SnHf3S8 (P2/m, monoclinic), vanadium substituting for Hf (site 1 of 2), 1 in 6 by r2SCAN+D3(BJ) => M_tot per cell 1 μ_B, maximum spin magnetic moment on a single atom 1.044 μ_B
orthorhombic Cu2GeSe3 (Imm2), (010) surface, 5.8 Å film by DFT (PBEsol) => surface formation energy 0.37 J/m²
CrFeCoGa (F-43m), (110) surface, 8.0 Å film by DFT (PBEsol) (remark: doubtful) => work function Φ 4.87 eV
Ni3Te2Se4 (C2/m) by MACE-MPA-0 (machine-learned potential) => mean atomic volume 19.6 Å^3/atom
PtTiZr4 (Amm2, orthorhombic) by MS-B86bl => density of electronic states g(E) within roughly 0.4 eV on either side of the Fermi level 1.163 states/eV per atom
Ga2TeSe (C2/m, monoclinic), isolated sheet, 2 layers by PET-OMAD-S+D3(BJ) (machine-learned potential) => energy of cleavage 0.49 J/m²
Zr6N5 (C2/m, monoclinic), C substituting for N (site 1 of 3), 1 in 15 by r2SCAN+D3(BJ)-ATM => density of electronic states g(E) within roughly 0.4 eV on either side of the Fermi level 0.336 states/eV per atom
SrSbO2Cl (P2_1/m, monoclinic), (110)-oriented surface, 10.5 Å film by WC (remark: doubtful: it includes the strain energy of another functional's geometry) => surface formation energy 0.47 J/m²
Ag2SiS3 (P2_1/c, monoclinic) by optB88-vdW => calculated maximum bandgap in the neighbourhood of the Fermi energy 1.404 eV, calculated HOMO-LUMO energy gap ΔE_HL 1.404 eV
La3In2Ga2 (C2/m), (010) surface, 6.2 Å film by optB88-vdW => calculated energy band gap 0.00 eV
CrZnPO5 (P-1, triclinic), neutral Zn-site vacancy, 32-atom cell by r2SCAN meta-GGA => M_tot per cell 0.000 μ_B, maximum spin magnetic moment on a single atom 2.427 μ_B
Ga5InSb6 (P1, triclinic), Pb substituting for In, 1 in 4 by PET-OMat-S (machine-learned potential) => substitutional energy 0.76 eV
Sc3Pd2In3 (P-62m), (10-10) surface, 6.4 Å film by optB88-vdW (remark: doubtful: it includes the strain energy of another functional's geometry) => surface formation energy 1.50 J/m²
AuYLaSi3 (Fmmm, orthorhombic), neutral Y-site vacancy, 24-atom cell, from the pure elements by r2SCAN+SOC (remark: doubtful: it includes the strain energy of another functional's geometry) => defect formation enthalpy ΔH_f 3.86 eV
SrTe3 (P-42_1m, tetragonal), Br substituting for Te (4-fold site), 1 in 24 by PBEsol+D3(BJ) => calculated maximum bandgap in the neighbourhood of the Fermi energy 0.524 eV, calculated HOMO-LUMO energy gap ΔE_HL 0.000 eV
Ni2PtFe2Mn (P4mm, tetragonal), (110)-oriented surface, 7.4 Å film by HSE06 hybrid DFT (remark: not the ground state; doubtful: the cells may be in different spin or electronic states, so their differences needn't come from the stated change) => density of electronic states g(E) within roughly 0.2 eV on either side of the Fermi level 0.285 states/eV per atom, near-E_F spin polarization -33.31 %, maximum spin magnetic moment on a single atom 4.401 μ_B